Simulation summary

rhombohedral AgBiSe2 (space group R-3m) by HSE06 with spin–orbit coupling => undoped Seebeck coefficient with scattering by density of states (300 K) -545 μV/K, undoped Seebeck coefficient with scattering by density of states (600 K) -275 μV/K, undoped Seebeck coefficient with scattering by density of states (900 K) -170 μV/K
Ag₂BaGeSe₄ (space group I222) by r²SCAN with spin–orbit coupling (remark: The undoped crystal's own electrons and holes change the coefficient by 10 μV/K or more up to 10¹⁸ per cm³ at 600 K and up to 10¹⁹ at 900 K, and the second set's often at heavier doping and lower temperature too. Those values hang on the gap, and on giving electrons and holes the same relaxation time. r2SCAN usually makes a gap too narrow. HSE06 gives these bands a gap of 0.93 eV) => undoped Seebeck coefficient with scattering by density of states (300 K) 150 μV/K, undoped Seebeck coefficient with scattering by density of states (600 K) 100 μV/K, undoped Seebeck coefficient with scattering by density of states (900 K) 88 μV/K
Cu₄HfTe₄ (copper hafnium telluride) (space group I-42m) by HSE06 with spin–orbit coupling => undoped Seebeck coefficient with scattering by density of states (900 K) 56 μV/K
Sr₄SbNTe (space group Cmcm) by r²SCAN with spin–orbit coupling (remark: The undoped crystal's own electrons and holes change the coefficient by 10 μV/K or more up to 10¹⁹ per cm³ at 900 K, and the second set's often at heavier doping and lower temperature too. Those values hang on the gap, and on giving electrons and holes the same relaxation time. r2SCAN usually makes a gap too narrow. HSE06 gives these bands a gap of 1.09 eV) => undoped Seebeck coefficient with scattering by density of states (600 K) -492 μV/K, undoped Seebeck coefficient with scattering by density of states (900 K) -368 μV/K